Simulation summary

Crystal; System; Functional; Remark; BE(In 3d5/2) relative to E_vac of the surface prior to adsorption (single-line experimental calibration) [eV]
InGaZnO₄ (amorphous, 6.9 surface OH per nm²); "surface In atom (bonded to 4 O, and to Cl of the adsorbate; 1.4 Å below the adsorbate-free surface's top heavy atom) beside intact adsorbed Si2Cl6, coverage 0.86 per nm²"; r²SCAN ΔSCF on r²SCAN+rVV10 geometries; "its lab check passed, but had no case like this; one small patch, and a learned potential made the glass; the surface is metastable, as it has a lower form; its calibration, in a metal, may not carry over; at best metastable, as a reacted form is lower; a bond of the surface opens"; 450.08